Q: What does r2SCAN with HSE06 band edges give for a Sb_{Ga} center in ordered Ga₀.₈₇₅Al₀.₁₂₅As (F4̄3m, no. 216) (an ordered alloy, on the 4a site with 4 As neighbours at a mean 2.46 Å, in the growth that favours it most, with chemical potentials relative to the elements of 0 eV for Sb and -0.9 eV for Ga) (remark: not checked against measurements)?
A: The E_form at the VBM (q = +2) is 0.15 eV, the E_form at the VBM (q = +1) is 0.86 eV, the E_form at the VBM (q = 0) is 2.02 eV and the formation energy for E_F in the middle of the band gap is 1.60 eV.

Q: What does hybrid DFT (HSE06) give for an N dangling bond backed by two Si and one Al, with the N replaced by Se, near the Si₃N₄/polar Al₀.₂₅Ga₀.₇₅N interfaces (1.1 Å into the amorphous Si3N4 from interface 1, the metal face, (0001), of Al0.25Ga0.75N against Si3N4) (remark: one site in one model; a metastable level; the glass itself may hold the carrier; involves a charge at which the stack's own anions bond to each other; the defect moves or rebonds away from this site; the carrier is trapped on other atoms nearby; this method missed its lab check)?
A: The thermodynamic charge-state transition energy (+2/+1) from the valence band top of Al₀.₂₅Ga₀.₇₅N is 0.77 eV.

Task: estimate the DFT (r2SCAN) result for (112̄0) cleavage of TaN (P6̄2m, no. 189) (ε-phase structure, cut between atomic planes 1.58 Å apart, with N outermost on one side and Ta on the other) (remark: r2SCAN probably overstates the clean faces' magnetism).
Answer: energy per unit area to pull the two half-crystals rigidly apart by 0.15 Å 0.274 J m⁻², energy per unit area to pull the two half-crystals rigidly apart by 0.3 Å 0.915 J m⁻², energy per unit area to pull the two half-crystals rigidly apart by 0.45 Å 1.720 J m⁻², energy per unit area to pull the two half-crystals rigidly apart by 0.5 Å 2.001 J m⁻², energy per unit area to pull the two half-crystals rigidly apart by 0.6 Å 2.560 J m⁻² and energy per unit area to pull the two half-crystals rigidly apart by 0.8 Å 3.601 J m⁻²

Q: What does r2SCAN+rVV10 + harmonic transition-state theory on rescaled rev-vdW-DF2 geometries and vibrations give for inward N diffusion at the C54 TiSi₂(131) surface with Si/Ti termination (axes a < b < c, the most weakly bound atom of an adsorbed layer of 9.5 N atoms/nm² (7 per cell), with the others left on the surface, from its most stable site on the surface to that up to 2.15 Å deep) (remark: not checked against measurements; the layer reconstructs the surface, and other reconstructions may be lower; a lower route may have been missed)?
A: The decadic logarithm of the 200 °C rate coefficient in s⁻¹ is -6.8, the decadic logarithm of the 300 °C rate coefficient in s⁻¹ is -3.3 and the decadic logarithm of the 400 °C rate coefficient in s⁻¹ is -0.9.

Task: estimate the PBEsol on HSE06 geometries result for an In_{Hf}-Nb_{Hf} pair in m-HfO₂ (charge +1, spin 1/2, about C1 symmetry, nucleus: Hf with 7 O at 2.04 to 2.20 Å, 2.14 Å from the atom with the most spin) (remark: the isotropic part lacks core polarization).
Answer: isotropic component of the ¹⁷⁷Hf hyperfine tensor -13.0 MHz and dipolar ¹⁷⁷Hf hyperfine coupling constant T (A∥ = a_iso + 2T) -0.39 MHz

Task: estimate the DFT (r2SCAN) result for an O atom (of a hydroxyl; neighbours Ga at 1.96 Å (which has 5 O), Ga at 2.09 Å (5 O), In at 2.19 Å (6 O); H at 0.989 Å; 0.99 Å from the defect) at interstitial H (charge +1; as a hydroxyl; nearest metals Ga at 2.6 Å, Ga at 2.6 Å, In at 2.7 Å, Zn at 2.8 Å and Ga at 2.8 Å) in amorphous indium gallium zinc oxide with an atomic ratio of In:Ga:Zn = 2:3:1 (remark: not checked against measurements; a learned potential made the glass; includes a lasting rearrangement of the glass; without the cell's charged background, about 0.2 eV higher per unit of positive charge; with the core hole its sign may differ).
Answer: initial-state O 1s core-level shift (CLS) from the mean O binding energy in the defect-free film 0.69 eV and initial-state O 1s core-level shift (CLS) from the same atom's binding energy in the pristine structure 1.25 eV

Q: What does HISS give for a W_{Hf}-Hᵢ pair in ordered Hf₀.₅Zr₀.₅O₂ (Pc, no. 7) (net spin 1 μB at charge 0 and 2 μB at charge -1, in a metastable form at charge -1) (remark: the carrier changes its orbital on the way; one vibration describes it poorly; such barriers missed their lab check, and real ones can be far lower)?
A: The classical e⁻ capture barrier (CCD curve crossing, q_initial = 0) is 0.00 eV and the Marcus barrier for electron capture in charge state 0 is 0.00 eV.

Q: What does HSE06 ΔSCF on r2SCAN+rVV10 geometries give for a surface Zn atom (bonded to 2 O and 2 F, and to F of the adsorbate; 2.7 Å below the adsorbate-free surface's top heavy atom) beside reacted HF (split into F (on Zn) and H (on O)) on fluorinated wurtzite ZnO(10-10), with 11.9 F per nm² (coverage 0.75 per nm²) (remark: its lab check passed, but had no case like this; the surface is metastable, as it has a lower form; its calibration, in a metal, may not carry over; other products may be lower)?
A: The Zn 2p3/2 binding energy (referenced to the vacuum level of the adsorbate-free surface, calibrated to one measured line) is 1029.02 eV.